Calculated properties

Crystal; Symmetry; System; Theory; Remark; Result; experimental value
triclinic C4H5N3S; P-1, No. 2; -; rVV10; doubtful; direction-averaged hole mass m_h (harmonic mean) 4.196 m_e; -
rhombohedral PtAgF6; R-3, No. 148; started as P-1; SevenNet-l3i5 (machine-learned potential); -; energy relative to the R-3 phase 0.00 meV per atom; -
HfGe2; Cmcm; -1% uniaxial strain along [001]; r2SCAN; -; calculated band gap E_g 0.0 eV; unstrained HfGe2 (Cmcm): band gap 0 eV (a metal, no gap)
rhombohedral CaGeSe2O8; R-3m, No. 166; on the lattice of CaGeS2O8; r2SCAN; -; conduction-band effective mass 0.45 m_e; -
RbKBrI; P4/mmm; +0.8% biaxial strain in the (110) plane; PBEsol; -; "lowest q = 0 optical phonon frequency ν_opt (minus sign if imaginary) 27.83 cm⁻¹; ε_∞ (isotropic average) 2.728; isotropically averaged refractive index n(λ → ∞) 1.652"; -
rhombohedral Mg3Hg2STe4; R3m, No. 160; +2% uniaxial strain along [1-100]; HSE06; -; atomic volume 32 Å³ per atom; -
tetragonal Co3Ni; I4/mmm, No. 139; at 2 GPa; r2SCAN; -; magnetic moment 1.5 μB/atom; -
orthorhombic CuRhNi2Al2; Amm2, No. 38; -; MACE-MPA-0 (machine-learned potential); -; formation energy -0.4 eV/atom; -
C15 CaPd2; Fd-3m; -; PBEsol; -; lowest q = 0 optical phonon frequency ν_opt (minus sign if imaginary) 72.46 cm⁻¹; -
monoclinic BaAl4O7; C2/c, No. 15; -; WC; doubtful: it includes the strain energy of another functional's geometry; formation energy -3.1 eV/atom; -
rhombohedral PtPbH6; R-3m, No. 166; -; PET-OMat-S (machine-learned potential); -; atomic volume 11 Å³ per atom; -
Sc4In3N7; I4/mmm; I4/mmm order with 57% unlike pairs; PET-OMat-S+D3(BJ) (machine-learned potential); without LO-TO splitting; highest optical phonon frequency at Γ 625 cm⁻¹; -